DFT results

[rev-vdW-DF2//r²SCAN+rVV10] hydroxylated monoclinic HfO2(-111), with 2.3 terminal OH and 2.3 bridging OH per nm², full inhibitor layer of (dimethylamino)trimethylsilane (bound by SiMe3(NMe2) + H* → SiC3H9* + C2H7N), 1.31 nm² cell, 3.1 molecules per nm² (remark: r2SCAN+rVV10 missed its lab check on layers' densities and losses): mean ΔE_rxn per molecule = -0.85 eV
[r²SCAN+rVV10] pristine cubic TaN(100), distorted, full inhibitor layer of pyridine (bound by pyridine → C5H4N* + ½ H2), 1.54 nm² cell, 5.2 molecules per nm² (remark: this method missed its lab check on layers' densities and losses; its electronic state is in doubt; r2SCAN+rVV10's magnetism here may be an artefact): mean ΔE_rxn per molecule = -1.81 eV
[optB88-vdW//r²SCAN+rVV10] pristine Ru(101̄0), full inhibitor layer of aniline (bound by aniline → C6H6N* + ½ H2), 0.92 nm² cell, 3.3 molecules per nm² (remark: r2SCAN+rVV10 missed its lab check on layers' densities and losses; its electronic state is in doubt; this form may be reached only by further steps): mean ΔE_rxn per molecule = -1.88 eV
[optB88-vdW//r²SCAN+rVV10] pristine Cu(111), full inhibitor layer of dichlorodimethylsilane (bound by SiMe2Cl2 → SiC2H6Cl* + Cl*), 1.48 nm² cell, 2.0 molecules per nm² (remark: r2SCAN+rVV10 missed its lab check on layers' densities and losses; this layer may not form): mean ΔE_rxn per molecule = -0.91 eV
[ωB97M-V//r²SCAN+rVV10] Si0.5Ge0.5(100), with OH on each dimer's Si and H on its Ge, on alternate sides of the row, full inhibitor layer of butanethiol (bound by BuSH → C4H9S* + H*, opening a bond of the surface), 1.22 nm² cell, 1.6 molecules per nm² (remark: r2SCAN+rVV10 missed its lab check on layers' densities and losses; one more molecule would fit; this layer may not form): mean ΔE_rxn per molecule = -1.10 eV
[rev-vdW-DF2//r²SCAN+rVV10] bare Rh(111), full inhibitor layer of butanethiol (bound by BuSH → C4H9S* + ½ H2), 0.99 nm² cell, 7.0 molecules per nm² (remark: r2SCAN+rVV10 missed its lab check on layers' densities and losses; its electronic state is in doubt): mean ΔE_rxn per molecule = -1.64 eV
[RPBE//r²SCAN+rVV10] pristine W(110), full inhibitor layer of benzenethiol (bound by PhSH → C6H5S* + ½ H2), 1.48 nm² cell, 2.0 molecules per nm² (remark: r2SCAN+rVV10 missed its lab check on layers' densities and losses): mean ΔE_rxn per molecule = -2.30 eV
[RPBE//r²SCAN+rVV10] TiN(100) (clean surface), full inhibitor layer of (dimethylamino)dimethyl(3,3,3-trifluoropropyl)silane (bound by SiMe2(C2H4CF3)(NMe2) → SiC7H15NF3* + ½ H2), 1.78 nm² cell, 1.7 molecules per nm² (remark: r2SCAN+rVV10 missed its lab check on layers' densities and losses; this layer may not form): mean ΔE_rxn per molecule = 1.45 eV